Q: What does HSE06 ΔSCF on r2SCAN geometries give for interstitial O in cubic Y2O3 (Ia-3) (charge +2, atom: Y with 7 O at 2.15 to 2.72 Å, 2.5 Å from the defect) (remark: such values missed their lab check, which had only other elements)?
A: The core-level Y 3d binding-energy shift (relative to the same site in the perfect crystal) is 0.81 eV and the core-level Y 3d binding-energy shift (relative to the mean over Y's sites in the perfect crystal) is 0.90 eV.